According to PBE, Zr<sub>2</sub>PbSiO<sub>8</sub> (I-4m2, no. 119) has a calculated band gap of 2.23 eV.